Computed values

r2SCAN+rVV10 gives melt-quenched amorphous Ge–Te–Se–S (20 at.% Ge, 30 at.% Te, 25 at.% Se and 25 at.% S) (remark: a learned potential made the glass) a mass density of 4.20 g/cm^3.
r2SCAN+rVV10 gives melt-quenched amorphous ZrAlOx (Zr:Al = 66:34) (remark: a learned potential made the glass) a 300 K min. thermal conductivity (Cahill-Pohl) of 1.2 W/mK, a glass-limit thermal conductivity from Cahill's formula for T ≫ Θ_D of 1.4 W/mK, a longitudinal sound velocity of 6.35 km s⁻¹ and a transverse sound velocity of 3.31 km s⁻¹.
r2SCAN+rVV10 predicts that melt-quenched amorphous Si-Zr-O-N (cation ratio Si:Zr = 93:7, N/(N+O) = 0.2) (remark: a learned potential made the glass; the cells have voids) has a specific heat capacity in the harmonic approximation at 500 K of 0.904 J/g·K and a specific heat capacity in the harmonic approximation at 600 K of 0.965 J/g·K.
r2SCAN+rVV10 gives melt-quenched amorphous SiPMgOx (Si:P:Mg = 70:16:14) (remark: a learned potential made the glass) a mean Z*_Mg of 2.03 e, a mean Z*_O of -1.60 e, a mean Z*_P of 3.40 e and a mean Z*_Si of 3.22 e.
r2SCAN+rVV10 predicts that amorphous Si51Al49 oxynitride with 29% N (remark: a learned potential made the glass) has a mass density of 2.868 g/cm^3, an E of 143.996 GPa, an average cation coordination of 4.190, an average bond distance of 1.755 Å and a formation energy relative to the pure elements of -2.457 eV/atom.
r2SCAN meta-GGA predicts that melt-quenched amorphous Ge–Te–Se (34 at.% Ge, 40 at.% Te and 26 at.% Se) (remark: a learned potential made the glass) has a static dielectric constant of 16.674.
r2SCAN with HSE06's shift gives amorphous Al30Si28Ba22B20 oxynitride with 25% N (remark: a learned potential made the glass) a calculated Tauc gap of 4.981 eV and a refractive index (633 nm) of 1.717.
r2SCAN+rVV10 predicts that melt-quenched amorphous PbAlBiTeOx (Pb:Al:Bi:Te = 26:17:12:45) (remark: a learned potential made the glass) has a mean Z*_Al of 2.96 e, a mean Z*_Bi of 4.06 e, a mean Z*_O of -2.17 e, a mean Z*_Pb of 3.06 e and a mean Z*_Te of 3.71 e.